First-principles data

When the V_Nb^0 defect in WNbO5 (space group C2/c) (niobium chemical potential at its upper limit) is calculated with r2SCAN+U (remark: Another defect let the crystal relax to a form that is 6 meV per atom lower, so the crystal is unstable at 0 K), the E_form is 5.3 eV.